Computed values

At the PBE0-D3(BJ)//ωB97X-D3(BJ) level, the gas-phase abstraction Pt(MeCp)(CH3)3 + Cl → Pt(cyclo[C(CH2)CHCHCHCH])(CH3)3 + HCl (remark: the same calculation in ωB97M-V missed its lab check on transition metals' reaction enthalpies) shows an enthalpy change from reactants to products at 298 K of -52.9 kJ/mol.
According to r2SCAN+rVV10 + transition-state theory with a kT/h prefactor, a regular Al-O bond near the interface of amorphous Al2O3 on amorphous InGaZn4O7 (0.9 Å into the amorphous Al2O3 from interface 1, total charge 0, reaction: Al-O + H2 → Al-H + H-O) (remark: one path at one site in one model; not checked against measurements) has a log10 k$_{r}$ (s⁻¹, ZPE-corrected, T = 125 °C) of 9.0 and a log10 k$_{r}$ (s⁻¹, ZPE-corrected, T = 400 °C) of 10.8.
According to optB88-vdW//rev-vdW-DF2, cyclo[CH(SiI$_{3}$)CHCHCHCH](ads) → Cp(ads) + SiI$_{3}$(ads) on the Si-terminated (111) surface of C54-TiSi$_{2}$ (remark: the same calculation in rev-vdW-DF2 missed its lab check; a lower path, on which other bonds change too, may exist) has a barrier height from the adsorbed reactant to the transition state of 0.85 eV and a transition-state energy relative to the gas-phase reactant of -0.27 eV.
At the r2SCAN (VASP) level, substitutional N on the Ge site at the (111) extrinsic stacking fault in germanium [Fd$\bar{3}$m] (+1 charge state, referenced to the corresponding site in the bulk) (remark: not checked against measurements) shows a relative energy of the site with local cubic stacking at a distance of 1.2 Å from the middle of the fault of -0.001 eV, an E$_{site}$ at d = 2.0 Å from the fault center (hexagonal layer) of -0.014 eV, an E$_{site}$ at d = 4.5 Å from the fault center (hexagonal layer) of -0.003 eV, a relative energy of the site with local cubic stacking at a distance of 5.3 Å from the middle of the fault of -0.024 eV and a relative energy of the site with local cubic stacking at a distance of 8.6 Å from the middle of the fault of -0.005 eV.
According to ωB97M-V//ωB97X-D3(BJ), gaseous Si(CF3) (name: (trifluoromethyl)silicon) (remark: not checked against measurements) has an IP_vert of 8.26 eV, an ionization energy (adiabatic, cation rearranged) of 6.37 eV, an electron affinity (vertical) of 1.58 eV and a vertical electron detachment energy of the anion of 1.85 eV.
According to optB88-vdW//r2SCAN+rVV10, butanethiol adsorbed on Ru(0001), with a quarter layer of O in hcp hollows (2×2) (1.01 nm² cell) (remark: not checked against measurements) has a molecular ΔE$_{ads}$ (negative for binding) of -1.74 eV.
According to r²SCAN, Cr incorporated on the Ga sublattice (Cr$_\text{Ga}$) in monoclinic gallium oxide (lowest formation energy configuration for each q) (remark: not checked against measurements) has an Ω$_{rel}$ at q = 0 of 0.2 Å3.
According to RPBE ΔSCF on r2SCAN+rVV10 geometries, a B atom (in BCl2; bonded to 2 Cl, and to 3 Mo of the surface) of the adsorbed product of the step BCl3 → BCl2* + Cl* on bare Mo(110) (coverage 0.89 per nm²) (remark: not checked against measurements; the product may have lower forms) has a B 1s binding energy shift relative to B bonded to 3 Cl in gas-phase BCl$_{3}$, with the work function of the adsorbate-free surface added of -5.50 eV.
At the r2SCAN+rVV10 level, a surface N atom (bonded to 2 H and Si, and to Al of the adsorbate; donating an H bond to N; level with the adsorbate-free surface's top heavy atom; one of 2 alike) beside the adsorbed product of the step N-H* + AlMe3 → N-AlMe2* + CH4 on β-Si$_{3}$N$_{4}$ (0001) with surface densities of 6.0 nm⁻² for NH$_{2}$ and 6.0 nm⁻² for NH (areal coverage of 0.67 per square nanometer) (remark: the product may have lower forms) shows a d_N-H of 1.02 Å, a d_N-Si of 1.77 Å, a substrate–adsorbate bond distance d(N–Al) of 2.30 Å and a hydrogen-bond distance from the donated H to the N acceptor of 2.23 Å.
At the r2SCAN+rVV10 level, the coincidence interface of tetragonal MoSi2(110) with Ti(0001) (4:9 interface supercell, azimuthal rotation 0.1°, misfit strain of 2.8% and 2.5% taken up by Ti) (remark: not checked against measurements; an idealized interface) shows a work of cleaving inside the MoSi$_{2}$, leaving its interfacial layer attached of 4.29 J m-2.
At the PBE0-D3(BJ)/SMD//B3LYP-D4 level, the H$_{3}$PO$_{4}$-aided reaction of Si(NH$_{2}$)F$_{2}$-NH$_{2}$ (SiN cluster model) with liquid water to break the Si-N bond (3 extra explicit H2O, [etchant] = 1 M, associative pathway) (remark: this method missed its lab check) shows a Gibbs energy change ΔG for forming the prereaction complex from the separated reactants at 25 °C of 12.5 kJ/mol, a first transition-state free energy with respect to infinitely separated reactants (silicon–oxygen bond formation and hydrogen transfer, 25 °C) of 20.6 kJ/mol, a free energy of intermediate 1 (adduct) at 25 °C with respect to the separated reactants of -20.1 kJ/mol, a Gibbs free energy of the second transition state (H transfer) relative to the separated reactants at 25 °C of -19.9 kJ/mol, a G$_{rel}$ of intermediate 2 (adduct, 25 °C, reference: reactants at infinite separation) of -57.8 kJ/mol and a relative Gibbs energy of the third transition state (Si-O bond formation, 25 °C, separated reactants = 0) of -32.8 kJ/mol.
At the LAK level, Ni$_{3}$InN [Pm$\bar{3}$m] (cell and coordinates from the r²SCAN meta-GGA) shows a specific Sharvin conductance, (001) plane of 0.346 ×10¹⁵ S/m², a specific Sharvin conductance, (110) plane of 0.359 ×10¹⁵ S/m² and a specific Sharvin conductance, (111) plane of 0.369 ×10¹⁵ S/m².
According to ωB97X-D3(BJ), the reactant complex of the gas-phase reaction Al(CH3CH(CH3)O)(CH3)2 + SiF(OSiH3)3 → Al(CH3)2F + Si(OSiH3)3(OCH(CH3)2) (singlet; second reactant: a molecular model of a fluoride; surface modeled: silica) has an entropy with respect to the infinitely separated reactants (298 K, 1 bar) of -248.1 J/(mol K), a r(Al–O) for the extra bond linking the two reactants of 1.83 Å, an Al-O MBO (additional reactant–reactant bond) of 0.67 and a Hirshfeld fragment charge (first reactant) of 0.15 e.
According to ωB97M-V//r2SCAN+rVV10, the reaction C3H9OSi* + H2O → C3H10OSi + OH* at a full inhibitor layer of (dimethylamino)trimethylsilane (bound by SiMe3(NMe2) + H* → SiC3H9* + C2H7N; 3.0 per nm²) on hydroxylated monoclinic ZrO2(-111), with 4.5 bridging OH per nm² (1.33 nm² cell) (remark: r2SCAN+rVV10 missed its lab check on layers' densities and losses) has a reaction energy from the separated reactants to the adsorbed products of -0.07 eV, a ΔE$_{rxn}$ (separated reactants → separated products) of 0.86 eV and an E$_{des}$ of the gaseous product of 0.93 eV.
At the transition-state theory on r2SCAN+rVV10 level, H2 adsorbed on AlN(0001), with NH2 on three in four of the top Al atoms and NH3 on the rest, carrying the product of N-H* + Mo(NtBu)2(NMe2)2 → N-Mo(NtBu)2(NMe2)* + HNMe2 (1.00 nm² cell) (remark: not checked against measurements; the polar slab has an unscreened field; the precursor's own reaction is doubtful) shows an Arrhenius E$_{a}$ for molecular desorption at 250 °C of 0.01 eV, a log10 of the attempt frequency for molecular desorption in s⁻¹ at 250 °C of 11.7, a log10 of the first-order rate constant for molecular desorption in s⁻¹ at 150 °C of 11.6, a log10 of the first-order rate constant for molecular desorption in s⁻¹ at 250 °C of 11.6, a log10 of the first-order rate constant for molecular desorption in s⁻¹ at 350 °C of 11.6 and a log10 of the first-order rate constant for molecular desorption in s⁻¹ at 450 °C of 11.6.
At the r²SCAN level, Ni substitution for Si at the Σ11 (113)[1$\bar{1}$0] symmetric tilt GB in fluorite NiSi$_{2}$ (in place of an silicon atom 3.1 Å from the boundary plane, one antisite atom per 0.72 nm²) (remark: not checked against measurements) shows an E$_{seg}$ vs. substitutional solute in bulk NiSi$_{2}$ (E$_{seg}$ < 0: segregation favored) of 0.73 eV.